DFT results

With DFT-HSE06, we obtain for Sn2SSe3 (P3m1) a computed widest gap in the density of states around EF of 1.289 eV and a computed HOMO-LUMO gap of 1.289 eV.